DFT results

| crystal | case | method | remark | E_CBM - E(2+/0) [eV] | E(2+/0) - E_VBM [eV] |
|---|---|---|---|---|---|
| +2 charge state of the peroxide created when holes self-trap in amorphous InGaZnO4 with its density lowered to 4.75 g/cm³ | mean over sites at the top of the valence band | DFT (r2SCAN) | a learned potential made the glass; not checked against measurements, and a related check on crystals missed | 1.74 | -0.25 |